First-principles data

According to DFT (r2SCAN), an O atom (bonded to 2 Ga and 1 Zn; to 2 Ga without the defect; 3.67 Å from the defect) at an O vacancy with one H 3.6 Å away (charge -1; as H on metal; the missing O was bonded to 2 Ga and 1 Zn; the metals nearest to the vacant site are Ga at 1.5 Å, Ga at 1.6 Å, Zn at 2.1 Å, Ga at 3.2 Å and Ga at 3.2 Å) in Ga-Zn-O in the amorphous phase (Ga:Zn at. ratio 2:1) (remark: such values missed their lab check; a learned potential made the glass; metals trap two of the electrons; includes a lasting rearrangement of the glass) has a ¹⁷O quadrupole coupling constant (C_Q) of -5.08 MHz and a ηQ of 0.30. At the DFT (r2SCAN) level, an O atom (bonded to 2 In and 1 Zn; to 2 In and 2 Zn without the defect; 1.69 Å from the defect) at interstitial H (charge +1; as a hydroxyl; nearest metals Zn at 2.5 Å, In at 2.6 Å, In at 2.7 Å, In at 3.1 Å and Zn at 3.1 Å) in In-Zn-O in the amorphous phase (In:Zn at. ratio 2:1) (remark: such values missed their lab check; a learned potential made the glass; includes a lasting rearrangement of the glass) shows a ¹⁷O quadrupole coupling constant (C_Q) of -3.14 MHz and a ηQ of 0.46. At the DFT (r2SCAN) level, an O atom (bonded to 1 In and 2 Ga at 1.85 to 2.06 Å) in a-InGaZnO (In:Ga:Zn = 1:2:1) (melt-quench model no. 6, without defects) (remark: such values missed their lab check; a learned potential made the glass) shows a ¹⁷O quadrupole coupling constant (C_Q) of 5.85 MHz and a ηQ of 0.47. At the LAK on r2SCAN geometries level, an O atom (bonded to 2 In and 1 Ga; 3.59 Å from the defect) at an O vacancy (charge +2; the missing O was bonded to 1 In and 2 Ga; nearest metals Ga at 1.9 Å, Ga at 2.1 Å, In at 2.4 Å, In at 3.4 Å and In at 3.6 Å) in In-Ga-O in the amorphous phase (In:Ga at. ratio 1:1) (remark: such values missed their lab check; a learned potential made the glass) shows a ¹⁷O quadrupole coupling constant (C_Q) of 4.75 MHz. According to DFT (r2SCAN), an O atom (bonded to 3 In and 1 Zn; 2.93 Å from the defect) at an O vacancy with one H 4.0 Å away (charge -1; as H on metal; the missing O was bonded to 2 In and 2 Zn; the metals nearest to the vacant site are In at 1.3 Å, In at 1.7 Å, In at 2.8 Å, Zn at 3.8 Å and Ga at 3.8 Å) in a-InGaZnO (In:Ga:Zn = 3:1:2) (remark: such values missed their lab check; a learned potential made the glass; metals trap two of the electrons, and in HSE06 such forms are almost never as stable as charge +1) has a ¹⁷O quadrupole coupling constant (C_Q) of 1.00 MHz and a ηQ of 0.66. At the DFT (r2SCAN) level, an O atom (bonded to 4 In; 2.68 Å from the defect) at interstitial H (charge -1; as H on metal; nearest metals In at 1.8 Å, In at 2.1 Å, In at 2.3 Å, In at 2.8 Å and In at 3.5 Å) in amorphous In-Ga oxide (In:Ga = 3:1) (remark: such values missed their lab check; a learned potential made the glass; usually not the lowest form at this charge) shows a ¹⁷O quadrupole coupling constant (C_Q) of 0.63 MHz and a ηQ of 0.62. At the LAK on r2SCAN geometries level, an O atom (bonded to 3 In and 1 Zn; 3.97 Å from the defect) at an O vacancy with one H 3.7 Å away (charge -1; as H on metal; the missing O was bonded to 3 In; the metals nearest to the vacant site are In at 1.9 Å, In at 2.0 Å, In at 2.4 Å, In at 2.7 Å and Zn at 4.0 Å) in amorphous In-Zn oxide (In:Zn = 5:1) (remark: such values missed their lab check; a learned potential made the glass; the structure isn't a minimum in HSE06; it may ionize in a larger cell; metals trap two of the electrons, and in HSE06 such forms are almost never as stable as charge +1; the sign means little, as η is near 1) shows a ¹⁷O quadrupole coupling constant (C_Q) of -1.57 MHz. At the DFT (r2SCAN) level, an O atom (bonded to 3 In; 3.65 Å from the defect) at interstitial H (charge -1; as a hydroxyl; nearest metals Zn at 2.6 Å, Ga at 2.7 Å, In at 2.7 Å, In at 2.7 Å and Zn at 3.1 Å) in amorphous In-Ga-Zn oxide (In:Ga:Zn = 2:1:1) (remark: such values missed their lab check; a learned potential made the glass; it may ionize in a larger cell; metals trap two of the electrons, and in HSE06 such forms are almost never as stable as charge +1) shows a ¹⁷O quadrupole coupling constant (C_Q) of 4.09 MHz and a ηQ of 0.62. At the HSE06 on r2SCAN geometries level, an O atom (bonded to 3 In and 1 Ga; 2.73 Å from the defect) (the lower in coupling of 2 such) at an O vacancy (charge +2; the missing O was bonded to 4 In; nearest metals In at 2.2 Å, In at 2.6 Å, In at 2.7 Å, In at 3.1 Å and In at 3.6 Å) in a-InGaZnO (In:Ga:Zn = 3:1:1) (remark: such values missed their lab check; a learned potential made the glass) shows a ¹⁷O quadrupole coupling constant (C_Q) of -2.85 MHz. At the HSE06 on r2SCAN geometries level, an O atom (bonded to 1 In and 2 Zn; 2.87 Å from the defect) at an O vacancy holding one H (charge -1; as H on metal; the missing O was bonded to 2 In and 2 Zn; nearest metals In at 1.9 Å, Zn at 2.1 Å, Zn at 2.1 Å, In at 2.2 Å and Zn at 3.5 Å) in amorphous In-Zn oxide (In:Zn = 1:2) (remark: such values missed their lab check; a learned potential made the glass; it may ionize in a larger cell; metals trap two of the electrons, and in HSE06 such forms are almost never as stable as charge +1) shows a ¹⁷O quadrupole coupling constant (C_Q) of 4.76 MHz. At the HSE06 on r2SCAN geometries level, an O atom (bonded to 2 In and 2 Zn; 3.44 Å from the defect) at an O vacancy with one H 2.4 Å away (charge -1; as H on metal; the missing O was bonded to 1 In and 2 Zn; the metals nearest to the vacant site are Zn at 1.5 Å, Zn at 1.6 Å, In at 2.4 Å, Zn at 2.8 Å and Zn at 2.9 Å) in a-InGaZnO (In:Ga:Zn = 5:1:6) (remark: such values missed their lab check; a learned potential made the glass; it may ionize in a larger cell; metals trap two of the electrons, and in HSE06 such forms are almost never as stable as charge +1) shows a ¹⁷O quadrupole coupling constant (C_Q) of 1.49 MHz. At the DFT (r2SCAN) level, an O atom (bonded to 4 In; 3.05 Å from the defect) at interstitial H (charge -1; as a hydroxyl; nearest metals Ga at 2.4 Å, In at 2.7 Å, In at 2.7 Å, In at 2.9 Å and In at 3.1 Å) in amorphous In-Ga-Zn oxide (In:Ga:Zn = 4:1:1) (remark: such values missed their lab check; a learned potential made the glass; metals trap two of the electrons, and in HSE06 such forms are almost never as stable as charge +1; includes a lasting rearrangement of the glass) shows a ¹⁷O quadrupole coupling constant (C_Q) of 3.17 MHz and a ηQ of 0.34. At the DFT (r2SCAN) level, an O atom (bonded to 3 Ga; 3.81 Å from the defect) at an O vacancy holding one H (charge -1; as H on metal; the missing O was bonded to 1 In and 2 Ga; nearest metals Ga at 1.4 Å, Ga at 1.6 Å, In at 2.4 Å, Ga at 2.9 Å and Ga at 3.4 Å) in In-Ga-O in the amorphous phase (In:Ga at. ratio 1:5) (remark: such values missed their lab check; a learned potential made the glass; metals trap two of the electrons, and in HSE06 such forms are almost never as stable as charge +1) shows a ¹⁷O quadrupole coupling constant (C_Q) of 4.72 MHz and a ηQ of 0.11. According to DFT (r2SCAN), an O atom (neighbours Ga at 1.86 Å (which has 5 O), Zn at 2.08 Å (5 O), In at 2.25 Å (5 O); 3.36 Å from the defect) at an O vacancy with one H 3.2 Å away (charge -1; as H on metal; the missing O was bonded to 3 In and 1 Ga; the metals nearest to the vacant site are Zn at 1.4 Å, In at 1.8 Å, In at 2.3 Å, Ga at 3.0 Å and Ga at 3.5 Å) in low-density a-InGaZnO4 model with ρ = 5.53 g·cm⁻³ (remark: such values missed their lab check; a learned potential made the glass; metals trap two of the electrons, and in HSE06 such forms are almost never as stable as charge +1; includes a lasting rearrangement of the glass) has a ¹⁷O quadrupole coupling constant (C_Q) of 5.08 MHz and a ηQ of 0.78. According to DFT (r2SCAN), an O atom (bonded to 3 In and 1 Ga at 1.92 to 2.43 Å) in a-InGaZnO (In:Ga:Zn = 3:2:1) (melt-quench model no. 7, without defects) (remark: such values missed their lab check; a learned potential made the glass) has a ¹⁷O quadrupole coupling constant (C_Q) of -3.05 MHz and a ηQ of 0.67. According to LAK on r2SCAN geometries, an O atom (bonded to 1 Ga and 3 Zn; 3.93 Å from the defect) at an O vacancy holding two H (charge +2; as one H on metal and a hydroxyl; the missing O was bonded to 1 Ga and 3 Zn; nearest metals Zn at 1.7 Å, Zn at 2.0 Å, Zn at 2.9 Å, Ga at 3.0 Å and Zn at 3.1 Å) in Ga-Zn-O in the amorphous phase (Ga:Zn at. ratio 1:2) (remark: such values missed their lab check; a learned potential made the glass; includes a lasting rearrangement of the glass) has a ¹⁷O quadrupole coupling constant (C_Q) of -2.69 MHz. At the LAK on r2SCAN geometries level, an O atom (bonded to 2 In and 2 Zn; to 2 In and 1 Zn without the defect; 3.83 Å from the defect) at interstitial H (charge +1; as a hydroxyl; nearest metals Zn at 2.3 Å, Zn at 2.4 Å, Zn at 2.5 Å, Zn at 2.8 Å and In at 3.3 Å) in In-Zn-O in the amorphous phase (In:Zn at. ratio 1:3) (remark: such values missed their lab check; a learned potential made the glass; includes a lasting rearrangement of the glass; the sign means little, as η is near 1) shows a ¹⁷O quadrupole coupling constant (C_Q) of -2.61 MHz. According to HSE06 on r2SCAN geometries, an O atom (bonded to 2 In and 2 Ga; to 2 In and 1 Ga without the defect; 3.13 Å from the defect) at interstitial H (charge +1; as a hydroxyl; nearest metals Zn at 2.3 Å, In at 2.6 Å, Ga at 2.8 Å, Zn at 2.9 Å and Ga at 2.9 Å) in a-InGaZnO (In:Ga:Zn = 1:3:2) (remark: such values missed their lab check; a learned potential made the glass; includes a lasting rearrangement of the glass) has a ¹⁷O quadrupole coupling constant (C_Q) of 2.22 MHz. According to HSE06 on r2SCAN geometries, an O atom (bonded to 3 Ga; 3.68 Å from the defect) at interstitial H (charge +1; as a hydroxyl; nearest metals Ga at 2.4 Å, Ga at 2.4 Å, Ga at 2.8 Å, Ga at 3.0 Å and Ga at 3.3 Å) in amorphous-phase Ga2O3 (remark: such values missed their lab check; a learned potential made the glass) has a ¹⁷O quadrupole coupling constant (C_Q) of 6.08 MHz. According to DFT (r2SCAN), an O atom (bonded to 1 In, 1 Ga and 1 Zn; 2.75 Å from the defect) at interstitial H (charge -1; as H on metal; nearest metals Zn at 1.6 Å, Zn at 1.8 Å, Zn at 2.7 Å, Zn at 3.0 Å and Ga at 3.1 Å) in amorphous In-Ga-Zn oxide (In:Ga:Zn = 1:1:4) (remark: such values missed their lab check; a learned potential made the glass; usually not the lowest form at this charge) has a ¹⁷O quadrupole coupling constant (C_Q) of 4.26 MHz and a ηQ of 0.58. According to HSE06 on r2SCAN geometries, an O atom (bonded to 1 In and 2 Ga at 1.87 to 2.08 Å) in In-Ga-O in the amorphous phase (In:Ga at. ratio 1:2) (melt-quench model no. 6, without defects) (remark: such values missed their lab check; a learned potential made the glass) has a ¹⁷O quadrupole coupling constant (C_Q) of 5.78 MHz. According to HSE06 on r2SCAN geometries, an O atom (bonded to 2 In and 1 Ga at 1.80 to 2.21 Å) in amorphous In-Ga-Zn oxide (In:Ga:Zn = 2:3:1) (defect-free, quenched sample 6) (remark: such values missed their lab check; a learned potential made the glass) has a ¹⁷O quadrupole coupling constant (C_Q) of 5.36 MHz. At the DFT (r2SCAN) level, an O atom (bonded to 2 In and 2 Ga; 2.33 Å from the defect) at interstitial H (charge +1; as a hydroxyl; nearest metals Ga at 2.5 Å, Ga at 2.5 Å, Ga at 2.8 Å, Ga at 2.8 Å and In at 3.0 Å) in a-InGaZnO (In:Ga:Zn = 1:4:1) (remark: such values missed their lab check; a learned potential made the glass) shows a ¹⁷O quadrupole coupling constant (C_Q) of 2.54 MHz and a ηQ of 0.87. At the HSE06 on r2SCAN geometries level, an O atom (bonded to 2 In and 2 Zn; 3.89 Å from the defect) at interstitial H (charge -1; as a hydroxyl; nearest metals Zn at 2.6 Å, Zn at 2.6 Å, In at 2.7 Å, In at 2.7 Å and Zn at 3.0 Å) in amorphous In-Zn oxide (In:Zn = 1:1) (remark: such values missed their lab check; a learned potential made the glass; it may ionize in a larger cell; metals trap two of the electrons, and in HSE06 such forms are almost never as stable as charge +1; includes a lasting rearrangement of the glass; the sign means little, as η is near 1) shows a ¹⁷O quadrupole coupling constant (C_Q) of -2.53 MHz.